Calculated properties

Within PBE, Ti2PdZn (space group P4mm) is found to have a N(E) within ~0.2 eV of EF of 0.678 states/eV per atom, a mean Fermi velocity ⟨vF⟩ of 3.050 10⁵ m/s, a GH of 53.60 GPa, a VRH Young's modulus of 141.6 GPa, an elastic stiffness constant C11 of 170.8 GPa and an elastic stiffness constant C12 of 110.9 GPa.
Within PBEsol, the (001) surface plane of tetragonal cesium superoxide (10.7 Å film) is found to have a N(E) within ~0.2 eV of EF of 2.226 states/eV per atom.
SbTiO3 (space group R3m) was studied in LDA, where its N(E) within ~0.2 eV of EF equals 0.722 states/eV per atom, its spin polarisation near the Fermi level equals 91.13 % and its maximum local spin moment equals 0.808 Bohr magnetons.
Within r²SCAN+rVV10, the (010) surface plane of Nb2Cr2CN (space group P2_1/m) (6.1 Å film) (remark: doubtful: a missing or small moment may come from starting with too little spin, or none) is found to have a N(E) within ~0.2 eV of EF of 0.654 states/eV per atom.